At the r2SCAN-L level, an I_Te center (next to 1 Nb and 2 W) in orthorhombic NbW2MoTe8 (space group No. 25) (1 in 16) (remark: doubtful: it includes the strain energy of another functional's geometry) shows an energy of substitution of 0.0 eV.
According to hybrid DFT (HSE06), the (11-20) face of trigonal ZnHfN2 (space group No. 156) (9.7 Å film) has a CBM depth below vacuum of 1.7 eV.